Computed values

r2SCAN gives Zr substitution for Hf at the (011) twin boundary in m-HfO2 (most stable site, charge 0, one solute atom per 1.13 nm²) a smallest Zr-O spacing around the Zr solute of 2.04 Å, a Bader charge of the Zr solute of 2.70 e and a Voronoi volume V_V of solute Zr of 9.4 Å^3.